Simulation summary

## monoclinic Co2TiZr3Ge2 (Pm)
r²SCAN results
average distance from Zr to its 7 nearest neighbors: 2.758 Å
average distance from Ti to its 7 nearest neighbors: 2.720 Å